First-principles data

At the r²SCAN + transition-state theory with a kT/h prefactor level, a Si dangling bond (backed by three Si, a centre of the Pb family) near the interface of SiO2 on (001) silicon (model 3) (0.9 Å into the Si from interface 1, total charge 0, reaction: Si-H + HF → Si-F + H2) (remark: one path at one site in one model; not checked against measurements) shows a log10 of the ZPE-corrected forward rate constant in s⁻¹ at 125 °C of -5.0 and a log10 of the ZPE-corrected forward rate constant in s⁻¹ at 400 °C of 2.6. According to r²SCAN + transition-state theory with a kT/h prefactor, an O vacancy near the interface of SiO2 on the polar faces of GaN (6.1 Å into the amorphous SiO2 from interface 1, the Ga face, (0001), of GaN against SiO2, total charge +1, reaction: Si-H-Si → Si-Si + H on a nearby anion) (remark: one path at one site in one model; more than one step, with one saddle converged; not checked against measurements) has a log10 of the ZPE-corrected forward rate constant in s⁻¹ at 125 °C of -11.5 and a log10 of the ZPE-corrected forward rate constant in s⁻¹ at 400 °C of -1.3. According to r²SCAN+rVV10 + transition-state theory with a kT/h prefactor, a near-interface Si-O bond (regular, non-defective) in SiO2 on polar-face 4H-SiC, structural model 3 (0.2 Å into the amorphous SiO2 from interface 1, the Si face, (0001), of 4H-SiC against SiO2, total charge 0, reaction: Si-O + NH3 → Si-NH2 + H-O) (remark: one path at one site in one model; the bonds that change differ from those named; not checked against measurements) has a log10 of the ZPE-corrected forward rate constant in s⁻¹ at 125 °C of -12.6, a log10 of the ZPE-corrected forward rate constant in s⁻¹ at 400 °C of -1.9, a log10(k_rev/s⁻¹) with zero-point energy correction at 125 °C of -0.2 and a log10(k_rev/s⁻¹) with zero-point energy correction at 400 °C of 5.4.